## rutile CrO2 (P4_2/mnm)
LDA results
net magnetic moment μ: 0.67 μB/atom
measured: saturation moment per atom 0.667 μB (rutile)

## AlNi, film with its surfaces parallel to the (110) planes, approximately 12 Å thick, with Fe on the outermost Al sites
WC results
net magnetic moment μ: 0.60 μB/atom